First-principles data

## Sn₂GeSi₉ (P3m1, no. 156), Al incorporated on the Ge sublattice (Al_{Ge}), substituted fraction x = 1/4
r2SCAN results
near-Fermi-level density of states (DOS, window half-width ≈ 0.4 eV): 0.086 states/eV per atom

## MoW₂Ta (P4mm, no. 99)
PBEsol results
near-Fermi-level density of states (DOS, window half-width ≈ 0.4 eV): 0.439 states/eV per atom